hydroxylated (101) face of α-cristobalite SiO2 with 4.9 OH nm⁻² present as single silanols, band of the Si-O stretch of OH bonded to Hf and Si (one mode per cell) at the reacting site after the step O-HfI3* + H2S → O-HfI2(SH)* + HI (earlier: HfI4 binds at O-H and loses I as HI), supercell cross-section 1.6 nm² by DFT (PBEsol) (remark: not checked against measurements; the product may have lower forms; rough, from few k-points) → sum of the two in-plane components of the infrared intensity per cell 270 km/mol
cubic SiC (3C, F-43m) with 3.12% of the carbon atoms replaced by manganese (1.5×10²¹ cm⁻³), periodic array of neutral dopants, undoped r2SCAN lattice, site symmetry m, no SOC by DFT (r2SCAN) (remark: not checked against measurements; another form is close in energy, and other methods may prefer it; the valence band edge is ill-defined) → calculated first moment of the majority-spin Mn d-derived in-gap band, measured from the VBM 0.41 eV, calculated lower edge of the majority-spin in-gap Mn d band relative to the VBM -0.60 eV, calculated top of the majority-spin Mn d level in the gap above the valence band edge 1.04 eV, occupation of the majority-spin Mn d level in the band gap 100 %, Mn contribution to the Mn d level within the band gap, majority-spin channel 63 %
hydroxylated monoclinic ZrO2(-111) surface (4.5 bridging OH/nm²), surface O atom (bonded to H and Zr, and to Zr of the adsorbate; 0.4 Å above the adsorbate-free surface's top heavy atom) beside the adsorbed product of the step O-H* + ZrBr4 → O-ZrBr3* + HBr, surface coverage 0.75 nm⁻² by r²SCAN ΔSCF on r²SCAN+rVV10 geometries (remark: its lab check passed, but had no case like this; the product may have lower forms) → EB(O 1s) (adsorbate-free surface E_vac = 0, calibrated to one experimental line) 536.33 eV, O 1s binding energy shift relative to the substrate peak 1.67 eV, O 1s CLS in the initial-state approximation, relative to the substrate peak 0.79 eV, final-state (screening) contribution to the O 1s binding energy shift from the substrate line 0.88 eV
elementary step cyclo[CH2CH2CH2CHCH]* → cyclo[CH2CH2CHCHCH]* + H* on the Rh(100) surface by harmonic transition-state theory on RPBE//rev-vdW-DF2 → log10(k1/s⁻¹), forward step, T = 200 °C 9.9, log10(k1/s⁻¹), forward step, T = 300 °C 10.5, log10(k1/s⁻¹), forward step, T = 400 °C 10.9, log10 of the reverse rate constant in s⁻¹ at 300 °C, per site at unit coverages 7.7, log10 of the reactive sticking coefficient at 300 °C -4.7
aqueous-phase Si–N bond breaking by HF in silicon nitride modeled by the Si(OH)3-NHSiH3 cluster, 1 M etchant, 6 more waters treated explicitly, associative channel by PBE0-D3(BJ)/SMD//B3LYP-D4 (remark: this method missed its lab check) → Gibbs free energy of the reactant complex relative to the separated reactants at 25 °C 11.6 kJ mol⁻¹, free energy of the Si–F bond-forming transition state TS1 relative to the isolated reactants at 25 °C 52.8 kJ mol⁻¹, Gibbs free energy of the intermediate (adduct) relative to the separated reactants at 25 °C -4.7 kJ mol⁻¹, free energy of the second transition state (Si–N bond breaking) relative to the isolated reactants at 25 °C 1.3 kJ mol⁻¹, G_rel of the product complex (25 °C, reference: infinitely separated reactants) -31.9 kJ mol⁻¹
180° (110) wall between ferroelectric domains of Pca21 orthorhombic Hf0.5Zr0.5O2, with the tetragonal pattern kept and the polar layers in register, cations ordered in planes that alternate along c by r²SCAN+rVV10 → mean bond length dav of Zr away from the domain wall 2.160 Å, mean Hf bond length at the domain wall 2.180 Å, average Hf bond length in the activated state for wall propagation 2.180 Å, average Zr bond length in the activated state for wall propagation 2.170 Å
tetragonal niobium monoarsenide (NbAs) (space group I41md), suspended (100)-oriented film, 0.69 nm in thickness,, slab of 4 atomic layers, ordered O adlayer (2.4 atoms/nm²) on the top surface by RPBE on rescaled r²SCAN geometries (remark: not checked against measurements) → energy of adsorption per oxygen atom from 1/2 O2, negative when bound, neglecting zero-point vibrations -4.86 eV
alpha-quartz germanium(IV) oxide, P–Hf complex (P_Ge–Hf_Ge), C1-symmetric defect with net charge +1 by RPBE at r²SCAN's lattice → interatomic distance d_P–O from the defect P, averaged over 4 adjacent O atoms 1.558 Å
W (space group Pm-3n), interstitial S, under 1 bar each of H2S and H2, if no compound forms by RPBE on rescaled r²SCAN geometries (remark: not checked against measurements) → log₁₀ ceq (dissolved S atoms per host atom, T = 100 °C) -59.5, log₁₀ ceq (dissolved S atoms per host atom, T = 400 °C) -34.3, log₁₀ ceq (dissolved S atoms per host atom, T = 800 °C) -22.6
SiCl4* → SiCl3* + Cl* on the Si-terminated CoSi2(111) surface with 1.8 PF3/nm² preadsorbed, cell cross-section 1.12 nm^2 by harmonic transition-state theory on r²SCAN+rVV10//rev-vdW-DF2 (remark: the same calculation in rev-vdW-DF2 missed its lab check on clean surfaces' barriers; may be too fast, as any rise to the separated fragments isn't counted) → log10(k1/s⁻¹), forward step, T = 200 °C -1.9, log10(k1/s⁻¹), forward step, T = 300 °C 0.6, log10(k1/s⁻¹), forward step, T = 400 °C 2.4, common logarithm of the reaction probability per surface collision from the gas phase at 300 °C, layer blocking not included -11.0
surface-hydroxylated α-Al2O3(0001) with bridge-bonded OH at an areal density of 15.3 nm⁻², band of the bend of OH bonded to two Al (one mode per cell) at the reacting site before the step O-MoCl4* + H2O → O-MoCl3(OH)* + HCl (earlier: MoCl5 binds at O-H and loses Cl as HCl), supercell cross-section 1.4 nm² by r²SCAN+rVV10 (remark: not checked against measurements) → IR intensity per cell with the field normal to the surface 6.7 km/mol
Pca2₁ ZrO2 with 3.12% Be on cation sites, compensated by vacancies on 1.56% of O sites, film orientation (111), biaxial strain 0%, one Zr31BeO63 SQS, switching path: uniform, via tetragonal by DFT (r2SCAN) (remark: not checked against measurements) → switching barrier Eb 22.7 meV per formula unit, energy of the switched state referenced to the as-built state, dopants staying on the same sites 4.8 meV per formula unit, ½ΔP on switching, c-axis component 47.1 μC/cm2
first intermediate of hydrolysis of the Ge-O bond of the GeO2 cluster model Ge(OH)3-OGe(OH)3 in water, 2 further explicit waters, in pure water, associative path; at this point: adduct by ωB97M-V/SMD//B3LYP-D4 → WBI(Ge–O_leaving) 0.71, intrinsic atomic orbital (IAO) charge on the Ge center 1.74 e, net atomic charge of the leaving O from IAO population analysis -0.94 e
Al–P bond oxidation in AlCl2(H2O)-PH2 (AlP cluster model) by aqueous H2O2, microsolvated by 3 additional H2O, c(etchant) = 1 mol/L, oxidation in multiple steps by DLPNO-CCSD(T)/CBS//B3LYP-D4 plus ωB97M-V/SMD solvation (remark: this method missed its lab check; the metal has fewer neighbors than in many solids, so may react far more easily than its film; the metal may hold too few waters; ωB97M-V's barriers on metals are below measured ones) → Gibbs free energy barrier at 25 °C (largest rise from the reactants or any preceding minimum) 65.5 kJ mol⁻¹, log10 of the Eyring rate constant per bond (s⁻¹) at 25 °C and 1 M etchant 1.3
cubic gold (Au) (space group Fm-3m), Pb substituting for Au at the (111) coherent twin boundary, ΔE = E(site) − E(bulk site) by RPBE on rescaled r²SCAN geometries (VASP) (remark: not checked against measurements) → site energy at 0.0 Å from the fault center (hexagonal stacking) -0.054 eV, site energy ΔE in a cubic (ABC) stacking environment, 2.4 Å from the central plane of the planar defect -0.029 eV
In-Ga-O in the amorphous phase (In:Ga at. ratio 1:5), O atom (neighbours Ga at 1.88 Å (which has 5 O), Ga at 2.01 Å (5 O), In at 2.23 Å (5 O), In at 2.65 Å (6 O)), defect-free, melt-quenched sample 5, broadened by 1 eV, energy scale aligned to the experimental peak of ZnO by r²SCAN with half a core hole (remark: such values missed their lab check; a learned potential made the glass) → X-ray absorption onset E_onset at the O K edge (0.25 Mb criterion) 531.81 eV, O K-edge XAS centroid (528–548 eV) 538.85 eV, O K-edge XAS peak position (1st of 3 peaks) 534.4 eV, position of the 2nd of 3 oxygen K-edge absorption peaks 538.8 eV, O K-edge photoabsorption peak location (no. 3 of 3) 541.1 eV
zinc-blende indium monophosphide (space group F-43m), Ru substituting for In (Ru_In), charge +1, atom: In with 4 P at 2.55 to 2.63 Å, 4.1 Å from the defect by r²SCAN ΔSCF (remark: such values missed their lab check, which had only other elements; one k-point can split like atoms by about 0.3 eV) → In 3d XPS chemical shift relative to the defect-free host 0.17 eV, initial-state In 3d binding-energy shift with respect to the pristine crystal 0.24 eV, core-hole screening component of the indium 3d XPS chemical shift vs. the defect-free crystal -0.07 eV
hydroxylated (-111) face of monoclinic-phase HfO2 bearing 2.3 terminal and 2.3 bridging OH groups per square nanometer, N atom (in C9H17HfN2O3; bonded to 2 C and Hf, and to Hf of the surface; one of 2 alike) of the adsorbed product of the step O-Hf(C5H5)(NMe2)2* + O3 → O-Hf(C5H5)(NMe2)(NMeCH2-OOOH)* (earlier: HfCp(NMe2)3 binds at O-H and loses NMe2 as HNMe2), surface coverage 0.76 nm⁻² by HSE06 ΔSCF on r²SCAN+rVV10 geometries (remark: not checked against measurements; the product may have lower forms) → core-level N 1s binding-energy shift relative to N bonded to 2 C and Hf in gaseous HfCp(NMe2)3, a mean over 3 such atoms 0.40 eV
freestanding hexagonal BN monolayer with one B atom replaced by Si and one H atom adsorbed next to it by rev-vdW-DF2 (remark: depends on the cell's size; a lower bound, as the guest's own compounds aren't counted; not checked against measurements) → formation energy when neutral (B-rich, with Si from diamond-structure Si and H from H2 gas) 1.30 eV, formation energy when neutral (N-rich, with Si from diamond-structure Si and H from H2 gas) -1.25 eV
tetragonal SrTiO3 (space group I4/mcm), Na on Sr's site next to Na on Sr's site, charge -1, spin 1/2, about C1 symmetry, nucleus: O with 2 Ti at 1.89 to 2.08 Å and 2 Sr at 2.63 to 2.73 Å, 2.65 Å from the atom with the most spin, mean of 2 alike by hybrid DFT (HSE06) (remark: this charge is never the stable one; some of the distortion may be the host's own) → a_iso(¹⁷O) -11.6 MHz, anisotropic ¹⁷O hyperfine coupling constant b (A∥ = a + 2b) -14.2 MHz, nuclear quadrupole coupling constant of ¹⁷O -1.95 MHz, ηQ 0.74, site spin magnetisation (Voronoi-cell integration) 0.084 electrons, s-projected spin magnetization within the atom's PAW sphere 0.002 electrons
the product complex of the gas-phase protolysis SiF2(NH2)2 + NH3 → SiF(NH2)3 + HF, singlet by ωB97X-D3(BJ) → ΔS(298 K, 1 bar) relative to separated reactants -133.7 J/(mol K), total Hirshfeld charge of the reactant 1 fragment -0.12 e
rearranged form of amorphous InGaZnO4 with OH, recoil ejection of In from the surface, kick along the outward normal to the In atom, which has 6 In-O bonds to the surface and lies 2.19 Å below the highest atom, 1.16 nm² cell at 0 K by r²SCAN molecular dynamics (remark: not checked against measurements; may be off, as the trajectory didn't conserve energy well; it passes close to another atom; a learned potential made the glass) → minimum recoil energy for the In to leave as In(OH)3 9.97 eV
Si_Ga near the SiO2/GaN polar-face interfaces, 3.3 Å into the GaN from interface 1 (Ga-face (0001) GaN against SiO2), site bonded to 4 N by TASK (remark: one site in one model; one charge is only metastable; the same calculation in HSE06 missed its lab check) → energy of the 0/-1 transition level relative to the valence-band edge of GaN 3.35 eV
polar orthorhombic (Pca21) HfO2 with La on 6.25% of the cation sites and V on 6.25% of the cation sites, stress-free, one Hf28La2V2O64 SQS, monodomain, 1 = long axis, 3 = polarization direction with fluorite as the nonpolar reference by DFT (LDA) (remark: not checked against measurements; uncertain, as one strain is very soft) → piezoelectric strain constant d31 -3.5 pm/V, piezoelectric strain constant d32 -1.2 pm/V, piezoelectric strain constant d15 4.3 pm/V, piezoelectric strain constant d24 13.6 pm/V